Calculated properties

Task: estimate the r²SCAN+rVV10 result for an arsenic-on-sulfur substitution in tungstenite (WS2) (P6_3/mmc).
Answer: QTAIM charge of the As atom with the defect in the -1 charge state -0.38 e

Q: What does LAK give for CrB-type YSi (Cmcm) (r2SCAN structure, axes c < a < b)?
A: The average carrier speed at the Fermi level is 5.39 ×10⁵ m/s.

Q: What does HSE06 on r²SCAN geometries give for an O atom (bonded to 3 In and 1 Ga; to 2 In and 1 Ga without the defect; 3.36 Å from the defect) at an O vacancy (charge 0; the missing O was bonded to 3 In; nearest metals In at 1.9 Å, In at 2.1 Å, In at 2.4 Å, Ga at 3.3 Å and Ga at 3.6 Å) in low-density a-InGaZnO4 model with ρ = 4.75 g·cm⁻³ (remark: such values missed their lab check; a learned potential made the glass)?
A: The C_Q(¹⁷O) is 3.79 MHz.

Task: estimate the optB88-vdW//r²SCAN+rVV10 result for HfCl4 adsorbed on a full inhibitor layer of 2,2,6,6-tetramethyl-3,5-heptanedione (enol) (bound by Hthd + OH* → C11H19O2* + H2O; 1.7 per nm²), less one molecule per cell, on amorphous HfO2 with 6.7 OH per nm² (1.19 nm² cell) (remark: not checked against measurements; one patch of a glass that a learned potential made).
Answer: molecular E_ads, negative for exothermic adsorption -2.49 eV

Q: What does ωB97X-D3(BJ) give for the gas-phase protolysis Ti(N(CH3)2)4 + HCOOH → Ti(N(CH3)2)3(HCOO) + HN(CH3)2?
A: The Ti–N interatomic distance for the bond that reacts in the first reactant is 1.90 Å, the Mayer bond order of the reacting Ti-N bond in the first reactant is 0.96, the q_Hirshfeld(Ti) in the first reactant is 0.51 e, the second reactant's reacting H–O bond length is 0.97 Å and the Mayer bond order of the reacting H-O bond in the second reactant is 0.95.

Task: estimate the ωB97M-V//ωB97X-D3(BJ) result for gaseous Si2H5Cl (name: chlorodisilane).
Answer: ΔE for cation relaxation from the neutral equilibrium structure -0.79 eV

Task: estimate the r2SCAN result for an interstitial H2O (molecular or as 2 OH) in a-In-Ga-Zn-O with In:Ga:Zn = 5:1:3 (at a site beside a void where it rests at charge 0 as two hydroxyls, with O bonded to Zn at 2.03 Å, In at 2.22 Å, In at 2.31 Å, and O bonded to In at 2.13 Å, In at 2.16 Å, In at 2.43 Å) (remark: a learned potential made the glass; not checked against measurements, and a related check on crystals missed; one site in one model).
Answer: dissociation energy ΔE_diss (intact molecule → two hydroxyls) -1.35 eV

Q: What does r2SCAN give for Sc_Al at the (110) APB in NiAl (Pm-3m) (with a shift of 1/2[1-11], after sliding sideways from the ideal structure) (remark: not checked against measurements)?
A: The E_seg at the site nearest the fault plane, negative for binding is -0.136 eV.

Task: estimate the B3LYP-D4/C-PCM with no outer waters result for the [TeO2F4]²⁻ anion in water (octahedral, singlet).
Answer: vibrational ZPE 32.8 kJ mol⁻¹ and Te coordination number 6

Task: estimate the ωB97X-D3(BJ) result for the metathesis reaction Zn(C2H5)2 + AlH3 → ZnH(C2H5) + AlH2(C2H5) in the gas phase.
Answer: entropy of reaction at 298 K and 1 bar 18.9 J/(mol K) and reaction zero-point energy change ΔE_ZPE 1.5 kJ mol⁻¹

Task: estimate the r2SCAN result for the junction with 4 monolayers of bcc Ta(110) between two fcc Rh(111) electrodes (listed from the bottom up, matched at 11:9:11 surface cells, strained by up to 0.4%, each crystal's close-packed rows turned from the last one's by 5° then 5°, the two leads aligned) (remark: an idealized interface).
Answer: interlayer distance between the lower Rh and Ta 2.21 Å and minimum interatomic distance d_min(Rh–Ta) across the Rh(bottom)/Ta interface 2.58 Å

Task: estimate the harmonic transition-state theory on optB88-vdW//rev-vdW-DF2 result for NH3* → NH2* + H* on Rh(111) precovered with 6.0 N/nm² (1.01 nm² cell) (remark: the same calculation in rev-vdW-DF2 missed its lab check on clean surfaces' barriers; the layer rearranges into a lower form than its reference; the layer has a lower arrangement that the search missed).
Answer: common logarithm of the rate constant of the back reaction in s⁻¹ per site, at 300 °C and unit coverages 5.5